First-principles data

Compound, Symmetry, Case, Functional, Remark, Result, lab value
CuInSn, P4mm, at 4 GPa, DFT-PBEsol, -, change in volume -5.185 %, -
Al2CuNiRu2, P4mm, at 20 GPa, rev-vdW-DF2, -, density of states within about 0.4 eV of the Fermi level 0.782 states/eV per atom, -
Sc6ZnSe2, P-62m, -, OFR2, -, density of states within about 0.2 eV of the Fermi level 1.235 states/eV per atom, -
Mn2MoMgB4, Pmmm, -, DFT (r2SCAN), -, bulk modulus 196 GPa, -
Ta6TiZr3Si8, P1, -, DFT-PBEsol, -, formation energy -0.84 eV per atom, -
Al3IrFe2, P4/mmm, -, DFT-PBEsol, -, density of states within about 0.2 eV of the Fermi level 0.688 states/eV per atom; spin polarisation near the Fermi level -63.15 %; largest spin moment on one atom 0.614 μB, -
Au2V, Cmcm, +2.4% isotropic strain within the (010) plane, hybrid DFT (HSE06), -, density of states within about 0.4 eV of the Fermi level 0.337 states/eV per atom, -
Co3Ni, P-6m2, -, WC, -, density of states within about 0.2 eV of the Fermi level 0.965 states/eV per atom; mean Fermi velocity 3.031 10⁵ m/s; spin polarisation near the Fermi level -67.17 %; largest spin moment on one atom 1.643 μB; orbital moment of the most magnetic element 0.079 μB, -
aluminum titanate (Al2TiO5), Pnnm, +3% isotropic strain within the (010) plane, hybrid DFT (HSE06), -, volume 12.1 Å³ per atom, -
BSe, Fmm2, -, rev-vdW-DF2, -, calculated band gap 1.76 eV, -
TiAgGe2, P4/nmm, -, BEEF-vdW, -, formation energy -0.16 eV per atom, -
GaSbSe2Te, P3m1, -, DFT (LDA), -, volume 25.3 Å³ per atom, -
KCsS, Pnma, -, DFT (r2SCAN), -, formation energy -1.27 eV per atom, -
Co5Ni3, I-4m2, -, HSEsol, -, density of states within about 0.2 eV of the Fermi level 0.346 states/eV per atom; spin polarisation near the Fermi level -46.50 %; largest spin moment on one atom 2.068 μB, -
InCoRe, I4mm, -, DFT (r2SCAN), -, volume 14.9 Å³ per atom, -
LiBa2PtO6, P4/mmm, P4/mmm order with 33% unlike pairs, DFT-PBEsol, -, calculated band gap 0.00 eV, -
Rb2NaCoH6, P-3m1, +3.6% shear strain between [0001] and [1-100], hybrid DFT (HSE06), -, calculated smallest direct gap 4.183 eV; median energy of the optical transitions 8.257 eV; energy relative to the unstrained cell 0.323 meV/atom; shear stress 0.167 GPa, -
Cu8Ti3, C2/m, -, SevenNet-0 (machine-learned potential), -, bulk modulus 88 GPa, -
fluorite TiO2, Fm-3m, -, DFT-PBEsol, -, shear modulus (Hill average) 87.72 GPa; Young's modulus (Hill average) 237.4 GPa; energy relative to the Pbcn structure 237.3 meV/atom; Poisson's ratio (Hill average) 0.353, "TiO2 (rutile, P42/mnm): shear modulus = 112.4 GPa (298 K, isotropic average), Young's modulus = 283 GPa (ceramic), Poisson's ratio = 0.28"
Pt2ZrSe6, C2/m, "(001)-plane biaxial strain: +2.4%, cell clamped out of plane", vdW-DF-C09, -, calculated smallest direct gap 0.764 eV, -
BaSbAsO6, P-31m, -, OFR2, -, electron effective mass 0.55 electron masses, -
tetragonal BiOBr, P4/nmm, -3% biaxial strain in the (001) plane, mTASK, -, hole mass (harmonic mean over directions) 1.194 m_e; median energy of the optical transitions 7.461 eV, -
Nb2CaS6, C2/m, -, DFT (LDA), -, calculated smallest direct gap 1.046 eV, -
Sn3Re2Te10, P-3m1, -, hybrid DFT (HSE06), -, density of states within about 0.4 eV of the Fermi level 0.472 states/eV per atom, -
Cu2PtCo2Mn3, Fmm2, -, hybrid DFT (HSE06), doubtful: it includes the strain energy of another functional's geometry, formation energy 0.04 eV per atom, -
Ta4AlW5, P4/mmm, +2.4% biaxial strain in the (100) plane, hybrid DFT (HSE06), -, calculated band gap 0.00 eV, -
BiNbO4, I41/a, -, DFT-PBEsol, -, calculated band gap 2.79 eV, BiNbO4 (phase not stated): band gap = 2.6 eV
spinel nickel germanate, -, -1.5% uniaxial strain parallel to [110], rigid-ion Morse (force field), -, volume 10.1 Å³ per atom, -
Hg2Mn2SeTe3, Cm, with the lattice vectors of Zn2Hg2SeTe3, DFT-PBEsol, doubtful: it relaxed to a cell whose proportions differ from the given one's by over 8%, calculated band gap 0.00 eV, -
TaRh2Al, P4/mmm, "-3% uniaxial strain along [110], other dimensions held", DFT (r2SCAN), -, mean distance to the nearest neighbour 2.575 Å; shortest distance from Rh to its first shell of neighbours 2.518 Å; longest distance from Rh to its first shell of neighbours 3.115 Å, -
Cr6Ti2C4AsP3, Cm, with the lattice vectors of Ti2V6C4AsP3, DFT (r2SCAN), doubtful, magnetic moment 0.47 μB per atom, -
Ge2AlTaO6, R-3, "R-3-type order, 100% pairs of dissimilar atoms", rev-vdW-DF2, -, density 5.253 g/cm³; mean distance to the nearest neighbour 1.942 Å; lattice constant a 5.005 Å; lattice constant c 39.27 Å, -